With DFT-r2SCAN, we obtain for a (110)-oriented LuMgAu₂Sn₂ surface (P4̄m2) a work function of 4.18 eV.
With r²SCAN+D4, we obtain for the (0001) surface of TiSe2 (R-3m) a work function of 5.50 eV.
With r²SCAN+rVV10, we obtain for the (010) surface of Ba5Pd4Cu4 (Immm) a work function of 2.15 eV.
With DFT-r2SCAN, we obtain for a (101̄1)-oriented Mg₂IrSn surface (P6₃/mmc) a work function of 3.52 eV.
Calculations on a (112̄2)-oriented MoZn₂ surface (P6₃/mmc) with DFT-PBEsol yield a work function of 4.49 eV.
Calculations on a (107)-oriented Cs₂In₂Sb₂I surface (Immm) with r²SCAN+rVV10 yield a work function of 3.50 eV.
Calculations on the (101) surface of Y4NbN5 (C2/m) with DFT-r2SCAN yield a work function of 1.82 eV.
With r²SCAN+rVV10, we obtain for a (112)-oriented PbSe₂ surface (I4/mcm) a work function of 4.48 eV.